DFT results

BaZn2Ga6 [P4/mmm], neutral Ga vacancy (10-fold site), 36-atom cell / DFT-PBEsol / density of states within about 0.4 eV of the Fermi level 0.340 states/eV per atom
orthorhombic RuB2, W on the Ru site (WRu), 1 in 8 / DFT-r2SCAN / density of states within about 0.4 eV of the Fermi level 0.190 states/eV per atom
hexagonal Ti2Pt3Pd3 [#194], neutral Pd on the Ti site (PdTi) (site 1 of 2), 48-atom cell / HSE12s / density of states within about 0.4 eV of the Fermi level 0.306 states/eV per atom
rhombohedral Pt2CuIn4 [#166] / HISS / density of states within about 0.4 eV of the Fermi level 0.369 states/eV per atom
hexagonal Hf5Sn4 [#193], neutral Sn vacancy (VSn) (8-fold site), 36-atom cell / r2SCAN+SOC / density of states within about 0.4 eV of the Fermi level 0.522 states/eV per atom
cubic HfZr3O [#221] / vdW-DF3-opt1 / density of states within about 0.4 eV of the Fermi level 0.843 states/eV per atom
Cu2VS4, isolated sheet / DFT-PBEsol / density of states within about 0.4 eV of the Fermi level 0.642 states/eV per atom / spin polarisation near the Fermi level -13.18 % / largest spin moment on one atom 0.130 μB
orthorhombic InAlBSb3 [#44], neutral Al vacancy (VAl), 30-atom cell / DFT-PBEsol / density of states within about 0.4 eV of the Fermi level 0.256 states/eV per atom
orthorhombic Sr3Al2SnGe [#44] / r2SCAN+rVV10 / density of states within about 0.4 eV of the Fermi level 0.283 states/eV per atom
orthorhombic ordered LaCuAl0.5Ga2.5 [#38] / DFT-PBEsol / density of states within about 0.4 eV of the Fermi level 0.332 states/eV per atom / shear modulus (Hill average) 51.30 GPa / Young's modulus (Hill average) 128.8 GPa / highest zone-centre vibration of the computed cell 322.8 cm⁻¹ / energy of mixing from LaCuGa3 and LaCuAl3 in the I4mm structure 13.02 meV/atom / Poisson's ratio (Hill average) 0.255
cubic Ba2LuWO6 [#225], Sr on the Lu site (SrLu), 1 in 4 / DFT-PBEsol / density of states within about 0.4 eV of the Fermi level 0.286 states/eV per atom
rhombohedral Sc8ZrN6 [#148] / DFT-PBEsol / density of states within about 0.4 eV of the Fermi level 0.360 states/eV per atom
orthorhombic Si7C5Ge2 [#44], P on the Ge site (PGe), 1 in 4 / DFT-r2SCAN / density of states within about 0.4 eV of the Fermi level 0.091 states/eV per atom
Ti2Rh [I4/mmm], Pd substituting for Rh, 1 in 9 / DFT-HSE06 / density of states within about 0.4 eV of the Fermi level 0.381 states/eV per atom
tetragonal ScRh2CoB [#123], Mn on the Rh site (MnRh), 1 in 12 / DFT (LDA) / density of states within about 0.4 eV of the Fermi level 0.703 states/eV per atom / spin polarisation near the Fermi level -35.21 % / net spin moment of the cell 7.285 μB / largest spin moment on one atom 2.481 μB
tetragonal Pt5Pd3 [#123], neutral Pt vacancy (VPt) (site 2 of 3), 32-atom cell / r2SCAN+SOC / density of states within about 0.4 eV of the Fermi level 1.374 states/eV per atom
Ag2Cu2Al [P3m1], neutral Ag vacancy (next to 6 Ag and 6 Cu), 40-atom cell / optB88-vdW / density of states within about 0.4 eV of the Fermi level 0.278 states/eV per atom
ZrTi3Fe4 [P4/mmm], neutral Fe vacancy, 32-atom cell / DFT-r2SCAN / density of states within about 0.4 eV of the Fermi level 0.341 states/eV per atom
monoclinic SnPb2Se4 [#8] / optB88-vdW / density of states within about 0.4 eV of the Fermi level 0.309 states/eV per atom
tetragonal Sc3Ru2Au [#123], neutral Au on the Ru site (AuRu), 24-atom cell / r2SCAN+SOC / density of states within about 0.4 eV of the Fermi level 0.416 states/eV per atom
L21 NbRu2Al, Mo on the Al site (MoAl), 1 in 8 / WC / density of states within about 0.4 eV of the Fermi level 0.340 states/eV per atom
tetragonal RhSn2 [#140], Li on the Sn site (LiSn), 1 in 16 / SG4 / density of states within about 0.4 eV of the Fermi level 0.427 states/eV per atom
orthorhombic NiSi [#59] / r2SCAN+rVV10 / density of states within about 0.4 eV of the Fermi level 0.260 states/eV per atom
monoclinic NbW2MoSe8 [#8] / rVV10 / density of states within about 0.4 eV of the Fermi level 0.319 states/eV per atom
InAl5N5As [P3m1], Sn substituting for In, 1 in 4 / DFT-r2SCAN / density of states within about 0.4 eV of the Fermi level 0.075 states/eV per atom
monoclinic Y2PdGa [#11], Cu on the Pd site (CuPd), 1 in 8 / DFT-r2SCAN / density of states within about 0.4 eV of the Fermi level 0.624 states/eV per atom
Fe6CoNi5Pt2 [Amm2] / EV93 / density of states within about 0.4 eV of the Fermi level 0.943 states/eV per atom / spin polarisation near the Fermi level -62.84 % / largest spin moment on one atom 2.848 μB
orthorhombic MgLa2Pt3Zn4 [#21] / DFT-HSE06 / density of states within about 0.4 eV of the Fermi level 0.432 states/eV per atom
hexagonal Ti5Si3, Na on the Ti site (NaTi) (15-fold site), 1 in 20 / DFT-r2SCAN / density of states within about 0.4 eV of the Fermi level 0.631 states/eV per atom
Ca3Ir4Ge4 [I-43m], neutral B interstitial, 33-atom cell / DFT-r2SCAN / density of states within about 0.4 eV of the Fermi level 0.317 states/eV per atom
cubic Ru3Ge7 [#229] / DFT-r2SCAN / density of states within about 0.4 eV of the Fermi level 0.428 states/eV per atom
MgPt9Al2 [P4/mmm], neutral Mg-on-Pt antisite (site 2 of 4), 48-atom cell / rev-vdW-DF2 / density of states within about 0.4 eV of the Fermi level 0.604 states/eV per atom